Calculated properties

1. initially bare TiN(100), then modified (added H: 5.6 per nm²), recoil ejection of TiH from the surface, kick along the outward normal to the group TiH as a whole, which has 4 Ti-N and 1 Ti-H bonds to the surface and whose Ti lies 2.19 Å below the highest atom, 0.71 nm² cell at 0 K, one trajectory after a recoil of 8.847 eV: r2SCAN molecular dynamics maximum restoring force on TiH 3.60 eV/Å, Δz of TiH at F_max 1.33 Å, TiH exit angle relative to the normal as it clears the surface 25 deg, lateral center-of-mass kinetic energy of TiH upon detachment from the surface 0.14 eV, kinetic energy of TiH in its center-of-mass frame as it clears the surface 0.01 eV, slab kinetic energy at the moment of TiH escape 0.55 eV